DFT results

compound & symmetry & functional & remark & average electron effective mass [m_0] \\
\hline
ZrSiC$_2$ & P3m1, no. 156 & PBE & doubtful & 0.63 \\